Compound; Symmetry; Method; ΔEf [eV atom⁻¹]
rhombohedral Sm3V2Se6S2; R-3c, No. 167; PBE; -1.6
hexagonal Rh2Cu3Al3; P-6m2, No. 187; PBE; -0.4